With PBE0-D3(BJ), we obtain for the gas-phase reaction ZnCl(iPr-amd) → ZnCl + iPr-amd (iPr-amd: N,N'-diisopropylacetamidinato) a shortest Zn-N distance to the leaving ligand in the reactant of 1.991 Å, a longest Zn-N distance to the leaving ligand in the reactant of 1.997 Å, a total Wiberg-Mayer bond order to the leaving ligand of 0.54, a Bader charge on the leaving ligand in the reactant of -0.52 e and an electronic dissociation energy to unrelaxed fragments of 396 kJ/mol.